DFT results

GaAu4Ca2Ge3 (P-4m2, No. 115), on the lattice of Ba2Au4GaGe3 / PBEsol / DOS near EF (about ±0.2 eV): 0.460 states/eV per atom
AuCd6 (R-3, No. 148), on the lattice of Cd6Cu / HSE06 / DOS near EF (about ±0.2 eV): 0.284 states/eV per atom
UNi2In (Fm-3m), +1.2% biaxial strain in the (001) plane / HSE06 (remark: doubtful: the cells may be in different spin or electronic states, so their differences needn't come from the stated change) / DOS near EF (about ±0.2 eV): 0.988 states/eV per atom / Fermi velocity averaged over the Fermi surface: 2.823 10⁵ m/s / total energy per atom referenced to zero strain: -16.31 meV per atom / half-trace of the in-plane stress tensor (compression negative): -0.390 GPa
MnRu3 (Pmmn), +2.4% biaxial strain in the (001) plane / r²SCAN / DOS near EF (about ±0.2 eV): 0.933 states/eV per atom / total energy per atom referenced to zero strain: 28.20 meV per atom / half-trace of the in-plane stress tensor (compression negative): 14.16 GPa
WNbGe2Si2 (C2/m, No. 12), -1.6% biaxial strain in the (001) plane / r²SCAN / DOS near EF (about ±0.2 eV): 0.253 states/eV per atom / total energy per atom referenced to zero strain: 10.01 meV per atom / half-trace of the in-plane stress tensor (compression negative): -6.706 GPa
Si5Ge3C2 (Cm), at 6 GPa / SOGGA / DOS near EF (about ±0.2 eV): 0.081 states/eV per atom
Mo2FeB2 (P4/mbm), +2.4% biaxial strain in the (110) plane, other dimensions held / WC / DOS near EF (about ±0.2 eV): 0.566 states/eV per atom / spin polarisation near the Fermi level: -26.56 % / maximum local spin moment: 1.806 Bohr magnetons
CrIr3 (Pm-3m), -0.75% uniaxial strain along [111] / OFR2 / DOS near EF (about ±0.2 eV): 0.700 states/eV per atom / Fermi velocity averaged over the Fermi surface: 5.833 10⁵ m/s / spin polarisation near the Fermi level: 40.39 % / maximum local spin moment: 1.905 Bohr magnetons / total energy per atom referenced to zero strain: 1.654 meV per atom / uniaxial tensile stress (negative in compression): -5.056 GPa
BiIn2S (R-3m, No. 166) / r²SCAN / DOS near EF (about ±0.2 eV): 0.408 states/eV per atom
SnGa3Ag2Zr2 (Fmmm, No. 69) / vdW-DF-cx / DOS near EF (about ±0.2 eV): 0.386 states/eV per atom
Cr3V3Ge2 (R32, No. 155), +0.8% biaxial strain in the (0001) plane / PBEsol / DOS near EF (about ±0.2 eV): 0.493 states/eV per atom / total energy per atom referenced to zero strain: 2.039 meV per atom / half-trace of the in-plane stress tensor (compression negative): 3.297 GPa
SnNiTh2N2As2 (P-4m2, No. 115) / r²SCAN / DOS near EF (about ±0.2 eV): 0.151 states/eV per atom
ZnCuO2 (P3m1, No. 156), -2% uniaxial strain along [1-100] / vdW-DF-cx / DOS near EF (about ±0.2 eV): 0.682 states/eV per atom / Fermi velocity averaged over the Fermi surface: 2.166 10⁵ m/s / total energy per atom referenced to zero strain: 0.793 meV per atom / uniaxial tensile stress (negative in compression): -1.451 GPa
ZrP (P6_3/mmc, No. 194) / PBEsol / DOS near EF (about ±0.2 eV): 0.562 states/eV per atom / Fermi velocity averaged over the Fermi surface: 4.438 10⁵ m/s
CoIr2Zn (P4mm) / PBEsol / DOS near EF (about ±0.2 eV): 0.909 states/eV per atom / Fermi velocity averaged over the Fermi surface: 3.243 10⁵ m/s / spin polarisation near the Fermi level: -0.44 % / maximum local spin moment: 1.049 Bohr magnetons / magnetocrystalline anisotropy energy (MAE, easy axis positive): 0.291 meV per atom / Ku: 3.603 MJ/m³
Ti2Nb3Ni5 (P4/mmm) / HSE06 / DOS near EF (about ±0.2 eV): 0.629 states/eV per atom
AuZnSb (P6_3mc, No. 186) / r²SCAN / DOS near EF (about ±0.2 eV): 0.352 states/eV per atom
FeCaSrGeO6 (F-43m, No. 216) / BEEF-vdW / DOS near EF (about ±0.2 eV): 0.184 states/eV per atom / spin polarisation near the Fermi level: 78.64 % / maximum local spin moment: 3.214 Bohr magnetons
Cr4TaTi (F-43m, No. 216) / r²SCAN / DOS near EF (about ±0.2 eV): 0.565 states/eV per atom
InCuAg2 (P3m1, No. 156), at 12 GPa / PBEsol (remark: doubtful) / DOS near EF (about ±0.2 eV): 0.250 states/eV per atom / Fermi velocity averaged over the Fermi surface: 10.79 10⁵ m/s
ε-NbN (P63/mmc) / r²SCAN / DOS near EF (about ±0.2 eV): 0.627 states/eV per atom
Pt3Rh (Pm-3m, No. 221) / r²SCAN / DOS near EF (about ±0.2 eV): 1.706 states/eV per atom / Fermi velocity averaged over the Fermi surface: 3.584 10⁵ m/s
W3Ta2C2N3 (Amm2, No. 38) / BLYP / DOS near EF (about ±0.2 eV): 0.192 states/eV per atom
Ru5W2 (R-3m, No. 166) / r²SCAN / DOS near EF (about ±0.2 eV): 1.092 states/eV per atom